First-principles data

crystal, symmetry, system, theory, remark, result
h-BN-like bulk AlN (layers kept flat) with 4.17% cation-site Ca and 4.17% anion-site O substitution, -, "σ = 0, single SQS configuration, Al46Ca2N46O2", r2SCAN+rVV10, -, effective number of nearest neighbors of O 3.0; mean bond length around O 1.892 angstrom
clean (111) facet of Cu, -, "reaction [C4H9S]* + SiH3(NiPr2) → NiPr2* + [C4H9S]SiH3 (SiH3(NiPr2) = (diisopropylamino)silane) at a full inhibitor layer of butanethiol (bound by BuSH → C4H9S* + ½ H2; 6.1 per nm²), surface cell area 1.48 nm², p = 10 Pa", transition-state theory on r2SCAN+rVV10, "not checked against measurements; a surface atom is drawn up, over an unknown barrier; an inhibitor lifts off the surface, over an unknown barrier; from a constrained structure, not a true saddle; the final products' energy is unknown; with estimated vibrations", "log10 of the net rate per site in s⁻¹ at 150 °C, ignoring competing reactions -44.2; log10 of the net rate per site in s⁻¹ at 250 °C, ignoring competing reactions -36.0; log10 of the net rate per site in s⁻¹ at 350 °C, ignoring competing reactions -30.4"
CH3-terminated amorphous SiO2 (4.1 Si-CH3 nm⁻²), -, "C atom (in a molecule with no bond to the surface; bonded to H, O and C) of intact adsorbed benzaldehyde, areal coverage of 0.69 per square nanometer", r2SCAN ΔSCF on r2SCAN+rVV10 geometries, "its lab check passed, but had no case like this; one small patch, and a learned potential made the glass; at best metastable, as a reacted form is lower", C 1s XPS peak position on a binding-energy scale zeroed at the adsorbate-free surface's vacuum level and calibrated with one measured line 291.82 eV
amorphous Al2O3 with 7.2 OH per nm², -, "reaction Si(nPr)Cl3 → SiC3H7Cl2* + Cl* (Si(nPr)Cl3 = trichloro(propyl)silane), 1.11 nm² cell", HSE06-D3(BJ)//r2SCAN+rVV10, r2SCAN+rVV10 missed its lab check on barriers; includes a surface proton's move; one patch of a glass that a learned potential made; the slab has a lower form, activation barrier relative to the adsorbed state 0.59 eV
Ti on the Si site at the Σ11 (113)[1-10] symmetric tilt grain boundary in fluorite CoSi2, -, "Si-site substitution, d = 1.4 Å from the GB plane, GB area per solute 0.94 nm²", r²SCAN, not checked against measurements, impurity segregation energy with respect to a substitutional lattice site in bulk CoSi2 (negative if bound) -0.49 eV
4H-SiC, "P6_3mc, No. 186", "Cu_{Si} center, 4H polytype, charge -1, spin 1, on the hexagonal site of Si, about C3v symmetry, nucleus: Cu with 4 C at 2.00 to 2.03 Å, part of the defect and with the most spin", r2SCAN on HSE06 geometries, "transition-metal guests' couplings missed their lab check; not fully relaxed; the orbital term is left out, and may be large", axial hyperfine parameter b of copper-63 (A∥ = a_iso + 2b) -48.4 MHz
BaGa4, I4/mmm, r2SCAN structure, LAK + Boltzmann transport with a constant relaxation time, the same calculation in r2SCAN missed its lab check on Hall coefficients for a constant mean free path; the mean Hall coefficient's sign depends on the scattering that is assumed, "low-field ordinary Hall constant at 295 K for a field applied along the a direction (positive if hole-like) 3.43 ×10⁻¹⁰ m³/C; ordinary Hall resistivity per unit field ρ_H/B at 295 K for weak B along c (negative for electron-like conduction) 0.198 ×10⁻¹⁰ m³/C; orientation-averaged normal Hall coefficient at 295 K (low field, negative for n-type conduction) 2.35 ×10⁻¹⁰ m³/C"
"bare, unpassivated (-111) surface of the monoclinic polymorph of HfO2", -, "C atom (bonded to 3 H and C; one of 4 alike) of intact adsorbed Hf(NEtMe)4, areal coverage of 0.76 per square nanometer", r2SCAN ΔSCF on r2SCAN+rVV10 geometries, not checked against measurements, C 1s XPS chemical shift with respect to C bonded to 3 H and one C in gaseous tetrakis(ethylmethylamido)hafnium -0.20 eV; initial-state part of the C 1s shift (relative to C bonded to 3 H and C in gaseous Hf(NEtMe)4) 0.63 eV; final-state (screening) part of the C 1s shift (relative to C bonded to 3 H and C in gaseous Hf(NEtMe)4) -0.83 eV
diamond cubic Si, "Fd-3m, No. 227", "Si_{i}-In_{Si} complex, charge 0, spin 1/2, about Cs symmetry, nucleus: Si with 5 Si at 2.33 to 2.56 Å, 2.56 Å from the atom with the most spin, mean of 2 alike", DD-PBE0 on HSE06 geometries, probably depends on the cell's size, net spin within the atom's Voronoi cell 0.026 electrons
gas-phase reaction Ti(MeCp)(OiPr)3 → Ti(MeCp)(OiPr)2 + OiPr, -, -, r2SCAN-D4//PBE0-D3(BJ), not checked against measurements, BDE at 298 K 370.7 kJ/mol
an extra Zn atom in amorphous SiO2 with one OH group to six Si, -, "charge +2, Fermi level at mid-gap, mean over cells' lowest sites", PBEsol on r2SCAN geometries, not checked against measurements; the glass is a bond-switching model, solution energy relative to bulk Zn 2.14 eV; solution energy relative to a free Zn atom 0.56 eV
Pt_2 on monolayer h-BN, -, "putative global minimum, unreacted with the surface", PBEsol, the same calculation in r2SCAN+rVV10 missed its lab check; the program warned about an electronic state, binding energy per atom relative to free atoms (positive = bound) 2.73 eV
amorphous InGaZnO4 (cooled at 270 K/ps), -, "O atom (bonded to 2 In and 2 Ga; 3.90 Å from the defect) at an O vacancy (charge +2; the missing O was bonded to 1 In, 2 Ga and 1 Zn; nearest metals Ga at 2.1 Å, In at 2.2 Å, Ga at 2.3 Å, Zn at 2.4 Å and Ga at 3.6 Å)", LAK on r2SCAN geometries, such values missed their lab check; a learned potential made the glass, C_Q(¹⁷O) 1.69 MHz
"AlClI* dissociation to AlCl* + I* on the (110) face of the γ phase of TiAl, Al-terminated", -, -, harmonic transition-state theory on RPBE//rev-vdW-DF2, -, log10(k_f/s⁻¹) at 200 °C 10.3; log10(k_f/s⁻¹) at 300 °C 10.7; log10(k_f/s⁻¹) at 400 °C 11.0; log10 of the reverse reaction rate per site in s⁻¹ at unit coverages and 300 °C 11.2
bare Mo(110), -, "reaction HBpin → C6H12BO2* + H* (by C-H scission; HBpin = pinacolborane), 1.12 nm² cell", RPBE//r2SCAN+rVV10, r2SCAN+rVV10 missed its lab check on barriers, activation barrier relative to the adsorbed state 0.94 eV; apparent barrier (transition state vs. separated reactants) 0.61 eV
the intermediate in the aqueous cleavage of the Ge-Ge bond of Ge(SiH3)2(OH)-GeH3 (a cluster model of SiGe) by F⁻, -, "3 further explicit waters, etchant at 1 mol/L, direct path with no adduct; at this point: with the bond broken and a new group on the center", B3LYP-D4/C-PCM, -, germanium–germanium separation along the bond to the leaving group 3.678 angstrom; d(Ge–F) of the new bond 1.845 angstrom; entering group–reaction centre–leaving group bond angle 157 °